Simulation summary

Formula  System  Functional  Remark  Surface-normal component of the infrared intensity per cell [km/mol]
α-cristobalite SiO2(101) surface with 4.9 single silanol groups per nm²  band of the bend of OH bonded to Si (one mode per cell) at the reacting site after the step O-HfCl(OH)2* + H2O → O-Hf(OH)3* + HCl (earlier: HfCl4 binds at O-H and loses Cl as HCl, then H2O replaces the grafted group's Cl with OH, releasing HCl (twice)), slab model with a cell area of 1.6 nm²  PBEsol  not checked against measurements; the product may have lower forms  20